Calculated properties

With r²SCAN, we obtain for Ag₂MgSiO₄ (I4̄, no. 82) (at 8 GPa) a cell volume per atom of 12.2 Å³ per atom.
With HSE06, we obtain for ordered In₀.₃₇₅Ga₀.₆₂₅As (R3m, no. 160) a theoretical minimum direct band gap of 0.585 eV.
With HSE06, we obtain for MgGeP2 (I-42d) (at 3 GPa) a theoretical minimum direct band gap of 2.003 eV. In experiments on MgGeP2 (sphalerite, F-43m) at ambient pressure, the band gap is 2.0 eV.
With LDA, we obtain for PtN2 (Pa-3) (-1.6% biaxial strain in the (001) plane) (remark: doubtful) a reciprocal of the direction-averaged inverse hole effective mass of 0.268 mₑ.